Computed values

Q: What does HISS give for a Wᵢ center in wurtzite GaN (total magnetic moment 0 μB for q = +4 and 1 μB for q = +3, metastable configuration at q = +3) (remark: such values missed their lab check)?
A: The vertical emission energy for radiative electron capture at charge state +4 is 1.29 eV, the vertical photoionisation energy for electron release from charge state +3 is 3.33 eV, the classical (Franck-Condon) emission energy for radiative hole capture at charge +3 is 0.73 eV and the vertical photoionisation energy for hole release from charge state +4 is 2.77 eV.

Q: What does HSE06 give for P on Hf's site in monoclinic HfO2 in P21/c (net spin 1 μB at charge 0 and 0 μB at charge -1) (remark: one charge is never the lowest (negative U); the host also self-traps holes; such energies were too low in their lab check)?
A: The classical (Franck-Condon) emission energy for radiative hole capture at charge -1 is 1.42 eV and the vertical photoionisation energy for hole release from charge state 0 is 4.03 eV.

Q: What does HISS give for Mn on Si's site in diamond cubic Si in Fd-3m (net spin 2 μB at charge +1 and 3 μB at charge 0) (remark: may be a broken-symmetry spin state; such values missed their lab check)?
A: The vertical emission energy for radiative electron capture at charge state +1 is 0.89 eV, the vertical photoionisation energy for electron release from charge state 0 is 1.14 eV, the classical (Franck-Condon) emission energy for radiative hole capture at charge 0 is 0.28 eV and the vertical photoionisation energy for hole release from charge state +1 is 0.53 eV.

Q: What does HISS give for interstitial K in alpha-quartz SiO2 in P3221 (net spin 1 μB at charge 0 and 0 μB at charge -1, in a metastable form at charge 0) (remark: one charge is never the lowest (negative U); such values missed their lab check)?
A: The vertical emission energy for radiative electron capture at charge state 0 is 0.62 eV, the vertical photoionisation energy for electron release from charge state -1 is 5.43 eV, the classical (Franck-Condon) emission energy for radiative hole capture at charge -1 is 3.54 eV and the vertical photoionisation energy for hole release from charge state 0 is 8.35 eV.

Task: estimate the r2SCAN result for Ag on Si's site in β-Si3N4 in P63/m (net spin 1 μB at charge -2 and 0 μB at charge -3) (remark: such energies were too low in their lab check).
Answer: vertical emission energy for radiative electron capture at charge state -2 1.67 eV, vertical photoionisation energy for electron release from charge state -3 2.93 eV, classical (Franck-Condon) emission energy for radiative hole capture at charge -3 2.06 eV and vertical photoionisation energy for hole release from charge state -2 3.32 eV